ZnSc₃N (No. 74)
functional: PBEsol
cell length a: 6.168 Å
cell length b: 8.651 Å
c-axis lattice parameter: 6.123 Å

Ga₂Ag₂Mg₂Se₅I (No. 8), intermediate defect pair
functional: r2SCAN
cell length a: 11.66 Å
cell length b: 8.959 Å
c-axis lattice parameter: 13.81 Å
closest separation of the I atom pair: 6.138 Å

BiSbP₂S₂ (No. 1)
functional: HSE06+D3
cell length a: 4.592 Å
cell length b: 6.123 Å
c-axis lattice parameter: 6.714 Å
density: 4.634 g/cm³
average nearest-neighbor distance ⟨dNN⟩: 2.256 Å
mean interatomic distance between antimony and its 2 nearest neighbouring atoms: 2.513 Å

Ti5Sb3 (P63/mcm), Hf substituting for Ti (8-fold site), 1 in 20
functional: r2SCAN
cell length a: 8.072 Å
c-axis lattice parameter: 5.449 Å
⟨d⟩ from the doped site to its 8 NNs: 2.870 Å
relative change in mean atomic volume: 1.224 %

Sn₇Ti₁₀ (No. 162), substitutional Zr on the Ti site (14-fold site), 1/20 substitution
functional: r2SCAN
cell length a: 8.221 Å
c-axis lattice parameter: 5.605 Å
⟨d⟩ from the doped site to its 14 NNs: 3.088 Å
relative change in mean atomic volume: 1.040 %

ZrTa2Si2 (P4/mbm)
functional: r2SCAN
cell length a: 6.877 Å
c-axis lattice parameter: 3.486 Å

ZrRhPdNi (Pmmm), Au substituting for Rh, 1 in 8
functional: PBEsol
cell length a: 3.839 Å
cell length b: 3.841 Å
c-axis lattice parameter: 3.943 Å
⟨d⟩ from the doped site to its 12 NNs: 2.769 Å
relative change in mean atomic volume: 0.733 %

ordered HfTa₀.₅Nb₀.₅Ge (No. 71)
functional: r2SCAN
cell length a: 3.823 Å
cell length b: 3.880 Å
c-axis lattice parameter: 14.75 Å
density: 11.78 g/cm³
average nearest-neighbor distance ⟨dNN⟩: 2.750 Å
min. internuclear distance: 2.724 Å